Simulation summary

hybrid DFT (HSE06) gives the Cuᵢ-Ca_Al complex in corundum (Al₂O₃) (remark: Ca_Al–Cu_i(+3) may not be converged) a binding energy (positive if they attract) (Fermi level at the valence band's top) of -0.23 eV.
r²SCAN+rVV10 with HSE06 band edges gives the Cl_O defect in leiteite (ZnAs₂O₄) (4e Wyckoff site, (x, y, z) = (0.01, 0.23, 0.81)) a zero phonon line (hole capture at charge 0) of 3.15 eV, a relaxation energy (hole capture at charge 0) of 1.32 eV, a mean phonon energy (hole capture at charge 0) of 44 meV, a classical barrier to nonradiative capture (hole capture at charge 0) of 0.63 eV, an emission peak if radiative (hole capture at charge 0) of 1.82 eV and an emission width at 300 K (hole capture at charge 0) of 0.68 eV.
r²SCAN with HSE06 band edges gives the N_O defect in NdOCl (No. 129) a unpaired electrons (charge +3) of 0.00, a unpaired electrons (charge +2) of 1, a unpaired electrons (charge 0) of 1 and a unpaired electrons (charge -1) of 0.00.
DFT (r2SCAN) predicts that a neutral Sn vacancy in CaRu4Sn6 (I-42m) (site 8i at 0.18 0.18 0.71, Sn-rich) has a unrelaxed formation energy of 3.51 eV and a change of net moment of 0.0 μB.
r²SCAN with HSE06 band edges predicts that interstitial H in BaSbO(BO3) (Pnma) (in the growth that favours it most) has a formation energy with Fermi level at valence band top (charge +1) of -1.83 eV, a formation energy with Fermi level at valence band top (charge 0) of 2.02 eV and a formation energy with Fermi level at valence band top (charge -1) of 4.58 eV.
DFT (r2SCAN) predicts that the (110) surface of CeSn3 (Pm-3m) (ending in half a plane of CeSn over 2 Sn) has a tensile surface stress averaged over directions of 0.9 N/m.
DFT (r2SCAN) gives a dilute Sn solute in Ti₃W (No. 225) (remark: it replaces W) a heat of solution at saturation of -0.71 eV and a change of volume of 9.4 Å³ per solute atom.
DD-RSH-CAM predicts that Se vacancy in BaLaAgSe2S (Cmcm) (remark: further charges may be stable) has a transition level above valence band (+2/+1) of 1.45 eV, a transition level below conduction band (+2/+1) of 1.16 eV, a transition level above valence band (+1/0) of 1.88 eV and a transition level below conduction band (+1/0) of 0.73 eV.
DFT (r2SCAN) predicts that CeOs₂B₂(001) surface (No. 70) (top layer Os, then CeB₂) has a surface energy of 2.40 J/m².
r²SCAN on a learned potential's paths gives Ca migration by the interstitial mechanism in Ca3Al3NbSi2O14 (P321) (charge: 2, path: the easiest that leads in all three directions) a migration barrier in all three directions of 0.94 eV.
DFT (r2SCAN) gives half-Heusler TaRhSn(100) surface (top layer a half layer of Rh, then TaSn, from the bulk band edges) an ionization potential of 4.85 eV.
hybrid DFT (HSE06) predicts that interstitial Sr in perovskite SrHfS3 (Pnma) (remark: further charges may be stable) has a transition level below conduction band (+2/+1) of 0.02 eV, a transition level above valence band (+1/0) of 2.32 eV and a transition level below conduction band (+1/0) of 0.00 eV.
r²SCAN with HSE06 band edges gives the Coᵢ defect in MgCoBO₄ (No. 62) an emission width at 300 K (hole capture at charge +1) of 0.49 eV.
DFT (r2SCAN) predicts that In₂TeO₆(101̄0) surface (No. 150) (top layer 2 O, then O, from the bulk band edges) has an ionization potential of 8.46 eV.
hybrid DFT (HSE06) gives SrMnAsF(101) surface (No. 129) (top layer Sr, then MnF, from the bulk band edges) an ionization potential of 2.86 eV.
DFT (r2SCAN) predicts that ordered Sr₀.₅Ca₀.₅O₂(201̄) surface (No. 12) (top layer O, then Ca, from the bulk band edges) has an ionization potential of 4.64 eV.